gas-phase dissociative electron attachment e⁻ + SeCl(OSiMe3) → SeCl⁻ + OSiMe3 by ωB97M-V//ωB97X-D3(BJ) (remark: not checked against measurements) => thermochemical onset at 0 K 0.42 eV
gas-phase dissociative ionization e⁻ + FeCpEt(CO)2 → FeCp(CO)2⁺ + C2H5 + 2 e⁻ by ωB97M-V//ωB97X-D3(BJ) (remark: not checked against measurements) => thermochemical onset at 0 K 8.49 eV
the gas-phase dissociative ionization e⁻ + P(SiMe3)Cl2 → PCl2 + SiMe3⁺ + 2 e⁻ by r2SCAN-D4//ωB97X-D3(BJ) (remark: not checked against measurements) => thermochemical onset at 0 K 8.96 eV
gas-phase dissociative electron attachment e⁻ + IrCp(vtms) → Ir(vtms)⁻ + Cp, vtms: vinyltrimethylsilane by PBE0-D3(BJ)//ωB97X-D3(BJ) (remark: not checked against measurements) => thermochemical onset at 0 K 3.41 eV